PBE0-D3(BJ) on r2SCAN+rVV10 geometries predicts that the reaction Si-C + CH3OH → Si-OCH3 + H-C of one molecule with one Si-C bond in amorphous SiOCN with 11 at.% H (Si$_{40}$O$_{40}$N$_{18}$C$_{10}$H$_{14}$ model) (reacting bond 1.98 Å, picked for a low TS and a low product, attacked Si CN = 2 O + 1 N + 1 C, leaving C CN = 2 H + 2 Si, angles to the bond 97°/109°/140°) (remark: barely checked against measurements; the glass is a bond-switching model; probably about 0.2 eV too low, to judge by coupled cluster on molecules) has a transition state energy E$_{TS}$ (referenced to the free gas and pristine glass) of 0.40 eV and an activation energy relative to the molecule's lowest-energy state next to the bond of 0.12 eV.
rev-vdW-DF2//r2SCAN+rVV10 gives the reaction N-H* + Co(iPr-amd)2 → N-Co(iPr-amd)* + HiPr-amd (first ligand exchange; iPr-amd = N,N'-diisopropylacetamidinato) on β-Si$_{3}$N$_{4}$(0001), surface coverage 6.0 NH$_{2}$ nm⁻² and 6.0 NH nm⁻² (1.50 nm² surface cell) (remark: r2SCAN+rVV10 missed its lab check on barriers; a higher saddle may lie on the way; a structure isn't fully relaxed) an apparent activation energy (TS relative to the separated reactants) of -0.09 eV.
rev-vdW-DF2 on r2SCAN+rVV10 geometries gives the reaction Si-H + CH3OH → Si-OCH3 + H2 of one molecule with one Si-H bond in hydrogenated amorphous silicon (a-Si:H) containing 10% hydrogen (H$_{12}$Si$_{108}$ supercell) (one bond (d = 1.49 Å) picked for its low-lying product, attacked Si with 1 H and 3 Si neighbours, leaving H with 1 Si neighbours) (remark: barely checked against measurements; a learned potential made the glass; some cells of the glass have a lower form; probably about 0.2 eV too low, to judge by coupled cluster on molecules) a transition state energy E$_{TS}$ (referenced to the free gas and pristine glass) of 1.13 eV.
PBE0-D3(BJ) on r2SCAN+rVV10 geometries predicts that the reaction Si-C + CH3OH → Si-OCH3 + H-C of one molecule with one Si-C bond in amorphous SiBCN with 8 at.% H (Si$_{28}$B$_{24}$N$_{54}$C$_{8}$H$_{10}$ model) (site selected as typical, Si–C distance 1.81 Å, first shell of 2 N and 2 C for the attacked Si, 2 B and 2 Si for the leaving C, Si–C–neighbor angles 81°, 104°, 132°) (remark: barely checked against measurements; the glass is a bond-switching model; other bonds change too; this glass's gap and easiest reactions may be those of defects; probably about 0.2 eV too low, to judge by coupled cluster on molecules; the attacked bond doesn't fully break) has a transition state energy E$_{TS}$ (referenced to the free gas and pristine glass) of 1.97 eV and an activation energy relative to the molecule's lowest-energy state next to the bond of 2.78 eV.
r2SCAN+rVV10 predicts that the reaction Ge-Se + HBr → Ge-Br + H-Se of one molecule with one Ge-Se bond in a-GeSe$_{2}$ (minimum from a search over such bonds) (remark: barely checked against measurements; a learned potential made the glass; probably about 0.2 eV too low, to judge by coupled cluster on molecules) has a transition state energy E$_{TS}$ (referenced to the free gas and pristine glass) of 0.16 eV.
HSE06-D3(BJ)//r2SCAN+rVV10 gives the etch step (*Ge)2(*GeCl)SiCl + Cl(g) → (*Ge)(*GeCl)SiCl2 + *Ge• (Cl• breaking the Si-Ge back bond, from the Si side; Ge in place of three of the site's Si neighbours) on Si(100)(2×1)-Cl, one Cl atop each dimer atom (1.18 nm² surface cell) (remark: this method missed its lab check on barriers; its electronic state is in doubt; semilocal DFT tends to lower or remove radicals' barriers; the saddle covers only part of the step; the saddle may be that of another motion; without the halogen atom's spin-orbit coupling) an energy of the transition state relative to the isolated reactants of -0.73 eV.
r2SCAN on r2SCAN+rVV10 geometries gives the reaction Al-O + H2 → Al-H + H-O of one molecule with one Al-O bond in a-LaAlO$_{3}$ (at one 1.78 Å bond between the attacked Al (bonded to 4 O) and the leaving O (bonded to 3 Al and 1 La, at 91°, 92° and 175° to the bond), selected for its low transition state) (remark: barely checked against measurements; a learned potential made the glass; probably about 0.2 eV too low, to judge by coupled cluster on molecules; the search is unsure in glasses with a metal; the attacked bond doesn't fully break) a transition state energy E$_{TS}$ (referenced to the free gas and pristine glass) of 1.00 eV and an activation energy relative to the molecule's lowest-energy state next to the bond of 0.90 eV.
r2SCAN on r2SCAN+rVV10 geometries gives the reaction Si-O + HCl → Si-Cl + H-O of one molecule with one Si-O bond in normal-density amorphous SiO$_{2}$ generated by bond switching (mean from a sample of 3 typical bonds) (remark: barely checked against measurements; the glass is a bond-switching model; probably about 0.2 eV too low, to judge by coupled cluster on molecules; at some sites the attacked bond doesn't fully break) a transition state energy E$_{TS}$ (referenced to the free gas and pristine glass) of 2.08 eV and an activation energy relative to the molecule's lowest-energy state next to the bond of 1.84 eV.
rev-vdW-DF2 on r2SCAN+rVV10 geometries predicts that the reaction Ge-O + CH3OH → Ge-OCH3 + H-O of one molecule with one Ge-O bond in a-GeO$_{2}$ (scission of a representative 1.76 Å bond, with 4 O around the attacked germanium and 2 Ge subtending 116° at the leaving oxygen) (remark: barely checked against measurements; a learned potential made the glass; probably about 0.2 eV too low, to judge by coupled cluster on molecules; the highest of 2 saddles; a higher saddle may lie on the way) has a transition state energy E$_{TS}$ (referenced to the free gas and pristine glass) of 0.98 eV and an activation energy relative to the molecule's lowest-energy state next to the bond of 0.82 eV.
r2SCAN on r2SCAN+rVV10 geometries predicts that the reaction Si-OH + HBr → Si-Br + H2O of one molecule with one Si-OH bond in OH-containing amorphous SiO$_{2}$ (OH/Si molar ratio 1/6, cell composition Si$_{36}$O$_{75}$H$_{6}$) (at a representative 1.61 Å Si–O bond, with the attacked Si coordinated by 4 O, and the leaving O by 1 H and 1 Si at 120° to that bond) (remark: barely checked against measurements; the glass is a bond-switching model; probably about 0.2 eV too low, to judge by coupled cluster on molecules; leaves out any barrier to the bond's final parting) has a transition state energy E$_{TS}$ (referenced to the free gas and pristine glass) of 1.26 eV and an activation energy relative to the molecule's lowest-energy state next to the bond of 0.12 eV.
rev-vdW-DF2 on r2SCAN+rVV10 geometries gives the reaction Si-H + H2 → Si-H + H2 of one molecule with one Si-H bond in silicon-rich hydrogenated amorphous silicon nitride (SiN:H) with 13% H (modelled as Si52N56H16) (at one 1.49 Å bond picked as typical, with the attacked Si bonded to 1 H, 1 N and 2 Si, and the leaving H to 1 Si) (remark: barely checked against measurements; the glass is a bond-switching model; other bonds change too; probably about 0.2 eV too low, to judge by coupled cluster on molecules) a transition state energy E$_{TS}$ (referenced to the free gas and pristine glass) of 2.56 eV and an activation energy relative to the molecule's lowest-energy state next to the bond of 2.10 eV.
rev-vdW-DF2 on r2SCAN+rVV10 geometries gives the reaction B-O + CH3OH → B-OCH3 + H-O of one molecule with one B-O bond in borophosphosilicate glass (BPSG) with 3 B and 2 P atoms per 14 Si atoms (Si$_{28}$B$_{6}$P$_{4}$O$_{75}$ cell) (at one 1.38 Å bond chosen for a low-energy saddle point, where the B under attack has 3 O neighbours and the leaving O has 1 B and 1 Si, its other bond lying at 127° to this one) (remark: barely checked against measurements; the glass is a bond-switching model; probably about 0.2 eV too low, to judge by coupled cluster on molecules) a transition state energy E$_{TS}$ (referenced to the free gas and pristine glass) of 0.31 eV and an activation energy relative to the molecule's lowest-energy state next to the bond of 0.91 eV.
PBE0-D3(BJ) on r2SCAN+rVV10 geometries gives the reaction B-O + H2 → B-H + H-O of one molecule with one B-O bond in borosilicate glass with an atomic ratio B:Si = 4:15 (modeled as Si$_{30}$B$_{8}$O$_{72}$) (mean from a sample of 3 typical bonds) (remark: barely checked against measurements; the glass is a bond-switching model; probably about 0.2 eV too low, to judge by coupled cluster on molecules; at some sites the attacked bond doesn't fully break) a transition state energy E$_{TS}$ (referenced to the free gas and pristine glass) of 2.00 eV and an activation energy relative to the molecule's lowest-energy state next to the bond of 1.90 eV.
r2SCAN+rVV10 predicts that the reaction Si-Si + CH3OH → Si-OCH3 + H-Si of one molecule with one Si-Si bond in hydrogenated amorphous silicon carbide (SiC:H) with 42% H (modelled as Si40C44H60) (at one 2.47 Å bond picked as typical, with the attacked Si bonded to 3 C and 1 Si, and the leaving Si to 3 C and 1 Si at angles of 101°, 110° and 119° to the bond) (remark: barely checked against measurements; the glass is a bond-switching model; probably about 0.2 eV too low, to judge by coupled cluster on molecules) has a transition state energy E$_{TS}$ (referenced to the free gas and pristine glass) of 2.75 eV and an activation energy relative to the molecule's lowest-energy state next to the bond of 0.80 eV.
r2SCAN on r2SCAN+rVV10 geometries predicts that the reaction Mg-O + HF → Mg-F + H-O of one molecule with one Mg-O bond in a-MgAl$_{2}$O$_{4}$ (site: one bond selected for low TS energy, length: 2.01 Å, attacked Mg neighbours: 5 O, leaving O neighbours: 2 Al + 1 Mg, angles to the bond at O: 98°, 151°) (remark: barely checked against measurements; a learned potential made the glass; probably about 0.2 eV too low, to judge by coupled cluster on molecules; the search is unsure in glasses with a metal; the attacked bond doesn't fully break) has a transition state energy E$_{TS}$ (referenced to the free gas and pristine glass) of -0.31 eV.
r2SCAN on r2SCAN+rVV10 geometries gives the reaction Si-Si + H2 → Si-H + H-Si of one molecule with one Si-Si bond in amorphous SiO_x network with stoichiometry x = 1.75 (represented by Si$_{40}$O$_{70}$) (attack on Si bonded to 3 O and 1 Si at one representative 2.35 Å bond, displacing Si bonded to 3 O and 1 Si at 105°, 112° and 116° to the breaking bond) (remark: barely checked against measurements; the glass is a bond-switching model; other bonds change too; probably about 0.2 eV too low, to judge by coupled cluster on molecules) a transition state energy E$_{TS}$ (referenced to the free gas and pristine glass) of 2.79 eV and an activation energy relative to the molecule's lowest-energy state next to the bond of 2.80 eV.
rev-vdW-DF2 on r2SCAN+rVV10 geometries gives the reaction La-O + H2S → La-SH + H-O of one molecule with one La-O bond in amorphous La2Si2O7 (at one 2.64 Å bond picked for a low transition state and for a low product, with the attacked La bonded to 9 O, and the leaving O to 3 La at angles of 95° and 138° to the bond) (remark: barely checked against measurements; a learned potential made the glass; other bonds change too; probably about 0.2 eV too low, to judge by coupled cluster on molecules; the search is unsure in glasses with a metal; the attacked bond doesn't fully break) a transition state energy E$_{TS}$ (referenced to the free gas and pristine glass) of -0.36 eV and an activation energy relative to the molecule's lowest-energy state next to the bond of 0.17 eV.
rev-vdW-DF2 on r2SCAN+rVV10 geometries predicts that the reaction Si-C + H2S → Si-SH + H-C of one molecule with one Si-C bond in amorphous silicon oxycarbide with 9% C and no H (modelled as Si42C10O64) (at one 1.89 Å bond picked as typical, with the attacked Si bonded to 2 O and 2 C, and the leaving C to 4 Si at angles of 82°, 112° and 120° to the bond) (remark: barely checked against measurements; the glass is a bond-switching model; probably about 0.2 eV too low, to judge by coupled cluster on molecules) has a transition state energy E$_{TS}$ (referenced to the free gas and pristine glass) of 3.23 eV and an activation energy relative to the molecule's lowest-energy state next to the bond of 3.65 eV.
r2SCAN on r2SCAN+rVV10 geometries gives the reaction Ta-O + CH3OH → Ta-OCH3 + H-O of one molecule with one Ta-O bond in amorphous Ta2O5 (at one 1.9 Å bond picked for a low transition state, with the attacked Ta bonded to 6 O, and the leaving O to 2 Ta at an angle of 130° to the bond) (remark: barely checked against measurements; a learned potential made the glass; other bonds change too; probably about 0.2 eV too low, to judge by coupled cluster on molecules; the search is unsure in glasses with a metal; the attacked bond doesn't fully break) a transition state energy E$_{TS}$ (referenced to the free gas and pristine glass) of 0.54 eV and an activation energy relative to the molecule's lowest-energy state next to the bond of 0.38 eV.
r2SCAN+rVV10 predicts that the reaction Si-O + H2 → Si-H + H-O of one molecule with one Si-O bond in a-Al$_{2}$SiO$_{5}$ (scission of a representative 1.61 Å bond, with 4 O around the attacked silicon and 2 Si subtending 144° at the leaving oxygen) (remark: barely checked against measurements; a learned potential made the glass; other bonds change too; probably about 0.2 eV too low, to judge by coupled cluster on molecules; the search is unsure in glasses with a metal) has a transition state energy E$_{TS}$ (referenced to the free gas and pristine glass) of 2.66 eV and an activation energy relative to the molecule's lowest-energy state next to the bond of 2.80 eV.
r2SCAN+rVV10 predicts that the reaction Se-Se + HCl → Se-Cl + H-Se of one molecule with one Se-Se bond in a-As$_{2}$Se$_{3}$ (one 2.36 Å Se–Se bond picked for a low transition state, attacked Se bonded to 1 Se and 1 As, leaving Se bonded to 1 Se and 1 As at 99° to the bond) (remark: barely checked against measurements; a learned potential made the glass; other bonds change too; probably about 0.2 eV too low, to judge by coupled cluster on molecules; the highest of 2 saddles; a higher saddle may lie on the way) has a transition state energy E$_{TS}$ (referenced to the free gas and pristine glass) of 0.95 eV and an activation energy relative to the molecule's lowest-energy state next to the bond of 0.74 eV.
r2SCAN+rVV10 gives the reaction O-H* + AlMe3 → O-AlMe2* + CH4 (first ligand exchange) on m-HfO$_{2}$($\bar{1}$11) carrying 2.3 terminal OH/nm², 2.3 bridging OH/nm² and 2.3 H$_{2}$O/nm² (1.31 nm² surface cell) (remark: this method missed its lab check on barriers) an apparent activation energy (TS relative to the separated reactants) of -1.14 eV and a reverse activation energy from the adsorbed products of 2.21 eV.
r2SCAN+rVV10 gives the reaction C=C + HBr → C(Br)-CH of one molecule with one C=C bond in hydrogenated amorphous carbon (a-C:H, 36 at.% H, C$_{96}$H$_{54}$ cell) (mean from a sample of 3 typical bonds) (remark: barely checked against measurements; the glass is a bond-switching model; probably about 0.2 eV too low, to judge by coupled cluster on molecules; many such bonds gave no path) a transition state energy E$_{TS}$ (referenced to the free gas and pristine glass) of 1.70 eV.
rev-vdW-DF2 on r2SCAN+rVV10 geometries gives the reaction Al-O + H2 → Al-H + H-O of one molecule with one Al-O bond in a-HfAl$_{2}$O$_{5}$ (at a representative 1.79 Å Al–O bond, with the attacked Al coordinated by 4 O, and the leaving O by 1 Al and 2 Hf at 120° and 128° to that bond) (remark: barely checked against measurements; a learned potential made the glass; other bonds change too; probably about 0.2 eV too low, to judge by coupled cluster on molecules; the search is unsure in glasses with a metal; the attacked bond doesn't fully break) a transition state energy E$_{TS}$ (referenced to the free gas and pristine glass) of 2.59 eV and an activation energy relative to the molecule's lowest-energy state next to the bond of 2.30 eV.
rev-vdW-DF2//r2SCAN+rVV10 predicts that the reaction Ti(NMe2)4 → Ti(NMe2)3* + NMe2* (dissociative adsorption) on bare Ge(100), with buckled dimers (p(2×2)) (1.28 nm² surface cell) (remark: r2SCAN+rVV10 missed its lab check on barriers; a higher saddle may lie on the way; the saddle covers only a later part of the step) has an apparent activation energy (TS relative to the separated reactants) of -1.04 eV.
rev-vdW-DF2 on r2SCAN+rVV10 geometries predicts that the reaction Ge-Se + CH3OH → Ge-OCH3 + H-Se of one molecule with one Ge-Se bond in a-GeSe (for a representative 2.4 Å Ge–Se bond, attacked Ge coordinated by 2 Se and 2 Ge, leaving Se by 2 Ge, Ge–Se–Ge angle 96°) (remark: barely checked against measurements; a learned potential made the glass; probably about 0.2 eV too low, to judge by coupled cluster on molecules) has a transition state energy E$_{TS}$ (referenced to the free gas and pristine glass) of 2.27 eV and an activation energy relative to the molecule's lowest-energy state next to the bond of 2.98 eV.
ωB97M-V//r2SCAN+rVV10 predicts that the reaction H(g) + H* → H2(g) (abstraction by a radical) at a surface N adatom on H-covered AlN(0001) surface with (2×2) periodicity and N adatoms (1.00 nm² surface cell) (remark: r2SCAN+rVV10 missed its lab check on barriers) has an apparent activation energy (TS relative to the separated reactants) of 0.75 eV and a reverse activation energy from the adsorbed products of 0.17 eV.
PBE0-D3(BJ) on r2SCAN+rVV10 geometries gives the reaction Si-N + HCl → Si-Cl + H-N of one molecule with one Si-N bond in amorphous Si2N2O (at one 1.72 Å bond picked for a low transition state, with the attacked Si bonded to 1 O and 3 N, and the leaving N to 3 Si at angles of 87° and 122° to the bond) (remark: barely checked against measurements; a learned potential made the glass; probably about 0.2 eV too low, to judge by coupled cluster on molecules; the highest of 2 saddles; the attacked bond doesn't fully break) a transition state energy E$_{TS}$ (referenced to the free gas and pristine glass) of 0.34 eV and an activation energy relative to the molecule's lowest-energy state next to the bond of 0.15 eV.
rev-vdW-DF2 on r2SCAN+rVV10 geometries predicts that the reaction Mg-O + NH3 → Mg-NH2 + H-O of one molecule with one Mg-O bond in a-CaMgSi$_{2}$O$_{6}$ (at one 1.97 Å Mg–O bond chosen for a low-energy product, with the attacked Mg bonded to 4 O and the leaving O bonded to 1 Si and 2 Mg at 112° and 125° to the bond) (remark: barely checked against measurements; a learned potential made the glass; other bonds change too; probably about 0.2 eV too low, to judge by coupled cluster on molecules; the search is unsure in glasses with a metal; the attacked bond doesn't fully break) has a transition state energy E$_{TS}$ (referenced to the free gas and pristine glass) of 1.19 eV.
r2SCAN on r2SCAN+rVV10 geometries predicts that the reaction Nb-O + H2 → Nb-H + H-O of one molecule with one Nb-O bond in a-Nb$_{2}$O$_{5}$ (minimum from a search over such bonds) (remark: barely checked against measurements; a learned potential made the glass; probably about 0.2 eV too low, to judge by coupled cluster on molecules; the search is unsure in glasses with a metal; reducing the cations instead may be far more favourable; the attacked bond doesn't fully break) has a transition state energy E$_{TS}$ (referenced to the free gas and pristine glass) of 0.77 eV.
r2SCAN on r2SCAN+rVV10 geometries predicts that the reaction Si-C + H2S → Si-SH + H-C of one molecule with one Si-C bond in OSG (SiCOH) with a Si-CH$_{2}$-Si to Si-O-Si ratio of 1:3 (Si$_{32}$C$_{16}$O$_{48}$H$_{32}$ cell) (attack at the Si of one SiO2C2 unit, 1.85 Å bond picked for low saddle-point energy, leaving C attached to 2 H and 2 Si at 106°, 111° and 114° to this bond) (remark: barely checked against measurements; the glass is a bond-switching model; probably about 0.2 eV too low, to judge by coupled cluster on molecules) has a transition state energy E$_{TS}$ (referenced to the free gas and pristine glass) of 2.06 eV and an activation energy relative to the molecule's lowest-energy state next to the bond of 2.36 eV.
r2SCAN+rVV10 gives the reaction Zn-O + H2O → Zn-OH + H-O of one molecule with one Zn-O bond in a-ZnSnO$_{3}$ (minimum from a search over such bonds) (remark: barely checked against measurements; a learned potential made the glass; probably about 0.2 eV too low, to judge by coupled cluster on molecules; the search is unsure in glasses with a metal; includes a lasting rearrangement of the glass) a transition state energy E$_{TS}$ (referenced to the free gas and pristine glass) of -0.07 eV.